Calculated properties

## AgLa₂Ni₃Si₄ [P4̄m2]
r²SCAN results
ε2^inter(0.5 eV): 42
ε2^inter(0.75 eV): 32
ε2^inter(1 eV): 28
ε2^inter(1.25 eV): 23
ε2^inter(1.5 eV): 15
ε2^inter(2 eV): 13

## Al₅RhTi [P4/mmm]
r²SCAN results
elastic constant C11: 234 GPa
elastic constant C12: 51.2 GPa
elastic constant C13: 79.7 GPa
elastic constant C33: 232 GPa
elastic constant C44: 76.0 GPa
elastic constant C66: 55.4 GPa

## AuHf₄Zn [P4/mmm]
r²SCAN results
electric field gradient Vzz at Zn: -1.78 ×10²¹ V/m²
Zn-site field-gradient asymmetry parameter: 0.00
magnitude of the Zn quadrupole coupling constant: 5.26 MHz
highest Zn NQR frequency: 1.58 MHz

## Au₈BiGe₂ [C2/m]
r²SCAN results
unscreened Drude ħω_p: 4.84 eV
smallest principal Drude plasma energy ħω_p: 4.12 eV
lowest bulk plasmon energy: 10.58 eV
−ε′/ε″ (633 nm): 0.72
αs (opaque sample): 29 %
T_vis of a 10 nm film: 22 %